Relaxed structures from a DFT study of these cases:
- (tert-butyl)phosphine adsorbed on Si0.5Ge0.5(100)-(2×1), with one Cl on each dimer atom
- the reaction Cl* + PH2(tBu) → PH(tBu)* + HCl (PH2(tBu) = (tert-butyl)phosphine) on Si0.5Ge0.5(100)-(2×1), with one Cl on each dimer atom
- the reaction PH2(tBu) → PH(tBu)* + H* (PH2(tBu) = (tert-butyl)phosphine) on Si0.5Ge0.5(100)-(2×1), with one Cl on each dimer atom
- the reaction Cl* + PH2(tBu) → H* + PH(tBu)Cl (PH2(tBu) = (tert-butyl)phosphine) on Si0.5Ge0.5(100)-(2×1), with one Cl on each dimer atom

They can include metastable forms and reference structures, such as a clean host or a free molecule. Learned potentials proposed many of the starting structures, and made any amorphous part.

A slab (C4Cl7Ge28H26PSi28), relaxed in r2SCAN+rVV10 with the first 32 atoms held:
94
Lattice="11.0667 0 0 0 11.0667 0 0 0 30" pbc="T T F"
H 3.596 0.844 6.008
H 9.13 0.837 6.006
H 4.704 1.918 6.013
H 10.255 1.961 6.027
H 0.814 3.578 6.035
H 6.37 3.603 6.013
H 1.926 4.693 6.019
H 7.489 4.716 6.039
H 9.122 6.337 6.039
H 3.593 6.368 6
H 4.722 7.494 6.027
H 10.248 7.492 6.04
H 0.82 9.111 6.042
H 6.348 9.117 6.04
H 1.931 10.231 6.012
H 7.464 10.232 6.009
Ge 2.767 0 6.954
Ge 8.3 0 6.954
Si 0 2.767 6.954
Ge 5.533 2.767 6.954
Ge 2.767 5.533 6.954
Si 8.3 5.533 6.954
Si 0 8.3 6.954
Si 5.533 8.3 6.954
Si 1.383 1.383 8.337
Ge 6.917 1.383 8.337
Si 4.15 4.15 8.337
Ge 9.683 4.15 8.337
Si 1.383 6.917 8.337
Si 6.917 6.917 8.337
Ge 4.15 9.683 8.337
Ge 9.683 9.683 8.337
Si 2.723 2.807 9.668
Si 0.05 5.51 9.695
Ge 5.537 5.534 9.717
Ge 2.753 8.276 9.737
Si 8.259 8.301 9.682
Si 5.543 11.051 9.705
Ge 11.065 0.045 9.756
Ge 8.334 2.744 9.783
Ge 4.114 1.385 10.984
Ge 9.663 6.892 10.981
Si 1.364 4.125 11.127
Si 6.938 4.166 11.062
Si 1.397 9.702 11.053
Ge 6.9 9.669 11.148
Si 9.724 1.408 11.224
Ge 4.158 6.912 11.215
Ge 5.528 2.784 12.364
Si 8.29 5.538 12.374
Ge 11.054 8.317 12.357
Si 2.758 11.063 12.364
Ge 8.328 0.004 12.601
Si 0.054 2.76 12.588
Ge 2.733 5.471 12.61
Si 5.529 8.314 12.617
Si 6.963 6.853 13.822
Si 4.088 9.777 13.824
Si 1.492 1.313 13.85
Ge 6.819 1.425 13.913
Ge 9.659 4.225 13.878
Ge 1.292 6.96 13.919
Si 9.764 9.635 13.867
Ge 4.194 4.04 13.964
Si 0.468 10.621 15.042
Si 5.015 0.432 15.119
Ge 7.746 3.334 15.128
Si 6.021 5.107 15.089
Si 10.527 6.063 15.142
Ge 8.799 7.796 15.066
Ge 2.234 8.889 15.079
Ge 3.252 2.181 15.286
Cl 5.729 10.711 16.886
Cl 10.957 0.052 16.952
Cl 5.576 5.763 16.99
H 2.896 4.247 17.15
Cl 10.91 5.68 17.118
Cl 8.315 8.289 17.119
Cl 2.734 8.418 17.142
Cl 8.232 2.861 17.19
P 2.218 2.999 17.226
H 5.123 2.16 17.825
H 3.209 0.274 18.007
C 3.142 2.337 18.73
C 4.641 2.611 18.693
H 4.849 3.681 18.68
C 2.857 0.844 18.868
H 1.792 0.648 18.99
H 5.114 2.183 19.584
H 3.377 0.454 19.748
H 2.681 4.172 19.83
C 2.516 3.095 19.91
H 1.442 2.913 19.986
H 2.984 2.754 20.838

A slab (C4Cl8Ge28H27PSi28), relaxed in r2SCAN+rVV10 with the first 32 atoms held:
96
Lattice="11.0667 0 0 0 11.0667 0 0 0 30" pbc="T T F"
H 3.596 0.844 6.008
H 9.13 0.837 6.005
H 4.705 1.918 6.013
H 10.255 1.961 6.027
H 0.814 3.578 6.035
H 6.37 3.603 6.013
H 1.926 4.693 6.019
H 7.489 4.716 6.039
H 9.122 6.337 6.039
H 3.593 6.367 6
H 4.722 7.495 6.027
H 10.248 7.492 6.04
H 0.82 9.111 6.042
H 6.348 9.117 6.04
H 1.931 10.231 6.012
H 7.464 10.232 6.009
Ge 2.767 0 6.954
Ge 8.3 0 6.954
Si 0 2.767 6.954
Ge 5.533 2.767 6.954
Ge 2.767 5.533 6.954
Si 8.3 5.533 6.954
Si 0 8.3 6.954
Si 5.533 8.3 6.954
Si 1.383 1.383 8.337
Ge 6.917 1.383 8.337
Si 4.15 4.15 8.337
Ge 9.683 4.15 8.337
Si 1.383 6.917 8.337
Si 6.917 6.917 8.337
Ge 4.15 9.683 8.337
Ge 9.683 9.683 8.337
Si 2.726 2.804 9.669
Si 0.047 5.514 9.698
Ge 5.537 5.532 9.717
Ge 2.753 8.28 9.735
Si 8.258 8.301 9.682
Si 5.546 11.048 9.71
Ge 0.001 0.044 9.756
Ge 8.331 2.743 9.78
Ge 4.115 1.383 10.988
Ge 9.659 6.897 10.988
Si 1.365 4.126 11.121
Si 6.937 4.163 11.061
Si 1.4 9.702 11.057
Si 9.715 1.4 11.216
Ge 4.164 6.922 11.208
Ge 6.905 9.665 11.157
Ge 5.539 2.774 12.369
Si 8.279 5.54 12.375
Ge 11.053 8.324 12.363
Si 2.769 11.055 12.374
Si 0.034 2.765 12.565
Ge 2.729 5.491 12.588
Si 5.537 8.306 12.629
Ge 8.338 11.061 12.615
Si 1.435 1.295 13.822
Si 6.967 6.845 13.848
Si 4.103 9.767 13.845
Ge 6.835 1.416 13.93
Ge 4.217 4.097 13.933
Ge 9.652 4.227 13.861
Ge 1.294 6.965 13.911
Si 9.772 9.627 13.897
Si 5.015 0.444 15.125
Ge 3.27 2.179 15.11
Ge 7.76 3.33 15.137
Si 6.032 5.096 15.126
Si 10.554 6.033 15.142
Ge 8.815 7.773 15.087
Ge 2.249 8.876 15.093
Si 0.482 10.607 15.078
Cl 11.045 0.076 16.99
Cl 5.536 5.624 17.041
Cl 5.499 10.997 17.047
Cl 2.715 2.681 17.137
Cl 11.05 5.554 17.065
Cl 8.257 8.293 17.114
Cl 2.768 8.376 17.133
Cl 8.281 2.869 17.185
H 10.994 8.279 18.634
H 9.721 6.33 19.646
C 11.063 8.712 19.634
H 0.882 9.35 19.665
H 10.183 9.345 19.784
P 1.508 6.514 20.332
C 9.849 6.768 20.638
H 2.534 7.452 20.633
C 0.045 7.63 20.714
H 8.969 7.384 20.847
H 9.871 5.957 21.37
H 1.595 5.896 21.609
C 0.152 8.277 22.093
H 1.05 8.893 22.173
H 10.351 8.921 22.274
H 0.185 7.525 22.883

A slab (Cl8Ge28H16Si28), relaxed in r2SCAN+rVV10 with the first 32 atoms held:
80
Lattice="11.0667 0 0 0 11.0667 0 0 0 30" pbc="T T F"
H 3.596 0.844 6.008
H 9.13 0.837 6.006
H 4.704 1.918 6.013
H 10.255 1.961 6.027
H 0.814 3.578 6.035
H 6.37 3.603 6.013
H 1.926 4.693 6.019
H 7.489 4.716 6.039
H 9.122 6.337 6.039
H 3.593 6.368 6
H 4.722 7.494 6.027
H 10.248 7.492 6.04
H 0.82 9.111 6.042
H 6.348 9.117 6.04
H 1.931 10.231 6.012
H 7.464 10.232 6.009
Ge 2.767 0 6.954
Ge 8.3 0 6.954
Si 0 2.767 6.954
Ge 5.533 2.767 6.954
Ge 2.767 5.533 6.954
Si 8.3 5.533 6.954
Si 0 8.3 6.954
Si 5.533 8.3 6.954
Si 1.383 1.383 8.337
Ge 6.917 1.383 8.337
Si 4.15 4.15 8.337
Ge 9.683 4.15 8.337
Si 1.383 6.917 8.337
Si 6.917 6.917 8.337
Ge 4.15 9.683 8.337
Ge 9.683 9.683 8.337
Si 2.736 2.794 9.66
Si 0.08 5.48 9.659
Ge 5.532 5.546 9.703
Si 8.271 8.3 9.683
Si 5.571 11.048 9.719
Ge 11.05 0.05 9.777
Ge 8.335 2.732 9.77
Ge 2.685 8.321 9.778
Ge 9.671 6.822 10.901
Ge 4.103 1.36 10.983
Si 6.909 4.128 11.019
Si 1.402 4.129 11.109
Si 9.719 1.425 11.242
Ge 4.183 6.981 11.17
Si 1.264 9.689 11.18
Ge 6.98 9.713 11.188
Si 8.276 5.495 12.28
Ge 5.522 2.777 12.357
Si 2.741 11.065 12.388
Ge 2.805 5.509 12.527
Ge 10.887 8.182 12.463
Si 0.055 2.798 12.561
Si 5.562 8.372 12.588
Ge 8.374 0.072 12.73
Si 7.101 6.961 13.697
Si 1.492 1.385 13.831
Ge 9.676 4.274 13.834
Ge 1.394 6.943 13.85
Si 4.141 9.831 13.846
Ge 4.322 4.22 13.89
Ge 6.816 1.506 13.973
Ge 9.203 7.915 14.424
Si 9.463 10.195 14.714
Ge 2.293 8.869 15.03
Ge 3.31 2.353 15.081
Ge 7.78 3.438 15.139
Si 6.16 5.271 15.057
Si 10.641 6.085 15.081
Si 4.967 0.549 15.155
Si 0.658 10.716 15.2
Cl 8.414 10.914 16.346
Cl 5.657 5.871 16.951
Cl 5.182 0.053 17.132
Cl 2.756 3.009 17.069
Cl 10.837 5.707 17.079
Cl 2.769 8.253 17.052
Cl 0.689 0.163 17.189
Cl 8.216 3.13 17.235

A slab (C4Cl8Ge28H27PSi28), relaxed in r2SCAN+rVV10 with the first 32 atoms held:
96
Lattice="11.0667 0 0 0 11.0667 0 0 0 30" pbc="T T F"
H 3.596 0.844 6.008
H 9.13 0.837 6.005
H 4.704 1.918 6.013
H 10.255 1.961 6.027
H 0.814 3.578 6.035
H 6.37 3.603 6.013
H 1.926 4.693 6.019
H 7.489 4.716 6.039
H 9.122 6.337 6.039
H 3.593 6.368 6
H 4.722 7.494 6.027
H 10.248 7.492 6.04
H 0.82 9.111 6.042
H 6.348 9.117 6.04
H 1.931 10.231 6.012
H 7.464 10.232 6.009
Ge 2.767 0 6.954
Ge 8.3 0 6.954
Si 0 2.767 6.954
Ge 5.533 2.767 6.954
Ge 2.767 5.533 6.954
Si 8.3 5.533 6.954
Si 0 8.3 6.954
Si 5.533 8.3 6.954
Si 1.383 1.383 8.337
Ge 6.917 1.383 8.337
Si 4.15 4.15 8.337
Ge 9.683 4.15 8.337
Si 1.383 6.917 8.337
Si 6.917 6.917 8.337
Ge 4.15 9.683 8.337
Ge 9.683 9.683 8.337
Si 2.723 2.81 9.67
Si 0.048 5.511 9.698
Ge 5.532 5.536 9.718
Ge 2.746 8.285 9.732
Si 8.266 8.298 9.682
Si 5.547 11.05 9.707
Ge 0.002 0.042 9.761
Ge 8.334 2.735 9.777
Ge 4.11 1.381 10.979
Si 6.939 4.159 11.047
Ge 9.675 6.903 10.995
Si 1.352 4.12 11.129
Si 1.408 9.707 11.068
Ge 6.914 9.668 11.148
Si 9.717 1.401 11.223
Ge 4.151 6.93 11.205
Si 2.767 0.007 12.379
Ge 5.536 2.775 12.355
Si 8.292 5.524 12.355
Ge 11.065 8.329 12.387
Si 0.053 2.731 12.586
Ge 2.698 5.515 12.588
Si 5.539 8.317 12.607
Ge 8.348 11.047 12.624
Si 6.948 6.82 13.796
Si 4.128 9.791 13.83
Si 1.347 1.17 13.863
Ge 6.842 1.421 13.925
Ge 4.167 4.082 13.894
Ge 9.67 4.225 13.855
Si 9.769 9.603 13.924
Ge 1.312 7.014 13.967
Si 6.006 5.066 15.039
Si 4.974 0.517 15.091
Ge 3.18 2.182 15.051
Ge 7.754 3.345 15.11
Ge 8.779 7.72 15.069
Ge 2.311 8.939 15.133
Si 10.567 6.015 15.166
Si 0.361 10.516 15.335
Cl 10.731 0.958 16.622
H 6.398 8.659 16.657
H 8.044 10.08 16.828
Cl 0.022 5.322 17.024
Cl 5.598 5.601 16.994
Cl 3.218 8.282 17.014
P 7.773 8.709 16.967
Cl 10.909 8.933 17.046
Cl 5.358 0.2 17.104
Cl 2.788 2.734 17.117
Cl 8.088 3.006 17.236
H 8.106 6.189 18.52
H 9.621 7.083 18.74
H 5.841 7.459 18.835
C 7.848 8.341 18.809
C 8.578 7.021 19.047
H 5.859 9.202 19.127
H 9.589 9.621 19.163
C 6.397 8.269 19.302
H 8.032 10.45 19.343
C 8.561 9.507 19.5
H 8.547 6.8 20.117
H 6.423 8.09 20.38
H 8.569 9.3 20.573
